[PET-MAD-S 1.6 (machine-learned potential)] C1 Mo1 Si1 Zr1 [R3m, no. 160]: bulk modulus = 188 GPa
[DFT (PBEsol)] C1 N2 Ru3 [Amm2, no. 38]: density of states within about 0.2 eV of the Fermi level = 0.698 states/eV per atom